Simulation summary

At the r2SCAN level, Li replacing Hf at the I2 fault, (0001) plane, in Hf (space group #194) shows a distance from Li to its nearest atom (on the site nearest the fault plane) of 3.171 Å, a distance from Li to its nearest atom (far from the fault) of 3.115 Å and a relaxation volume (far from the fault) of -4.8 Å³.

At the r2SCAN level, an extra Li atom in silicon-rich hydrogenated amorphous silicon nitride (SiN:H) with 13% H (charge +1, mean over cells' lowest sites) (remark: this method missed its lab check; the glass is a bond-switching model) shows a distance from Li to its nearest atom of 2.02 Å.